Simulation summary

ZnIn2SiAs4 (No. 82) was studied in HSE06 hybrid DFT, where its magnetic moment per atom equals 0.0 Bohr magnetons per atom.

Pd3S2 (No. 155) was studied in r2SCAN meta-GGA, where its magnetic moment per atom equals 0.0 Bohr magnetons per atom.

MnFeNi6 (No. 123) was studied in r2SCAN meta-GGA, where its magnetic moment per atom equals 1.4 Bohr magnetons per atom.

Within r2SCAN meta-GGA, ScNb3O8 (No. 115) is found to have a magnetic moment per atom of 0.0 Bohr magnetons per atom.

Within r²SCAN+rVV10, ZrIr2CdBi2 (No. 122) is found to have a magnetic moment per atom of 0.0 Bohr magnetons per atom.

AgThNSe (No. 129) was studied in HSE06 hybrid DFT, where its magnetic moment per atom equals 0.0 Bohr magnetons per atom.

Within r2SCAN meta-GGA, V3BN (Pnma) is found to have a magnetic moment per atom of 0.0 Bohr magnetons per atom.

Within r2SCAN meta-GGA, Mg3SnN (No. 221) is found to have a magnetic moment per atom of 0.0 Bohr magnetons per atom.